Computed values

compound & space group & system & theory & remark & E_form [eV/atom] & experimental value \\
\hline
TaNbGe4 & C2/m & - & HSE & doubtful: it includes the strain energy of another functional's geometry & -0.3 & - \\
BaAg2VSe2S2 & C2 & - & AM05 & doubtful: it includes the strain energy of another functional's geometry & -0.8 & - \\
In3GaAlAsSb4 & Pm & - & GGA-PBEsol & - & -0.1 & - \\
Cs2Rb2KNaAs2 & P3m1 & - & r²SCAN & - & -0.4 & - \\
Zr2PdZn2 & P4/mbm & - & OFR2 & doubtful: it includes the strain energy of another functional's geometry & -0.4 & - \\
Sr2Ag2ZrSe5 & C2/m & - & r²SCAN & - & -1.4 & - \\
Al4Se5S & Cm & - & r2SCAN+D3(BJ) & - & -1.0 & - \\
La4AgAu3Si4 & Imm2 & - & PET-OMAD-S (machine-learned potential) & - & -0.8 & - \\
Cr8Ru5 & R-3m & - & r²SCAN & - & 0.3 & - \\
AgAuAl2O4 & C2/m & - & r²SCAN & - & -2.2 & - \\
ScSb3Se4Te2 & Cm & - & PET-OMat-S+D3(BJ) (machine-learned potential) & - & -0.6 & - \\
In2Te & P-3m1 & - & GGA-PBEsol & - & -0.2 & In2Te (phase not stated): formation enthalpy -19 kcal/mol (298 K) \\
Sc3Ru2Ir & P4/mmm & - & r2SCAN-L & doubtful: it includes the strain energy of another functional's geometry & -0.8 & - \\
InSbSSe2 & P3m1 & sheet, 1 layer & HSE06+D3(BJ) & doubtful: it includes the strain energy of another functional's geometry & -0.4 & - \\
CsPtF6 & R-3m & - & PET-MAD-S 1.6 (machine-learned potential) & - & -2.0 & - \\
CuHg2AlS4 & I-4 & - & HSE & - & -0.6 & - \\
La2Cu2GeSn & P-6m2 & - & PET-MAD-S 1.6 (machine-learned potential) & - & -0.7 & - \\
VNi6Si & P4/mmm & - & TM & doubtful: it includes the strain energy of another functional's geometry & -0.4 & - \\
Os3O6BrCl5 & Fmm2 & - & MACE-MPA-0 (machine-learned potential) & doubtful: it includes the strain energy of another functional's geometry & -0.9 & - \\
RuIr5Ga4 & P4/mmm & - & r2SCAN+SOC & doubtful: it includes the strain energy of another functional's geometry & -0.3 & - \\
Mn3Rh & Pm-3m & - & GGA-PBEsol & - & 0.0 & - \\
Cs3RbPd2H4 & Amm2 & - & r²SCAN & - & -0.3 & - \\
InGa3N2Sb2 & R3m & - & PET-MAD-S 1.6 (machine-learned potential) & - & 0.1 & - \\
Ag8In2Sn & C2/m & - & PET-MAD-S 1.6 (machine-learned potential) & - & 0.0 & - \\